Compound & Space group & System & Method & Remark & Most positive thermodynamically stable charge state [e] & Lowest value of q among the stable charge states [e] \\
\hline
HfZrO$_{4}$ & P$\bar{1}$ & Al-for-Zr substitution (Al$_{Zr}$), atomically ordered alloy & DD-RSH-CAM & this method missed its lab check & 1 & -1 \\
zinc-blende InAs & F-43m & interstitial Li & r2SCAN+rVV10 with HSE06 band edges & a lower state may be missing; this method missed its lab check & 1 & 0.00 \\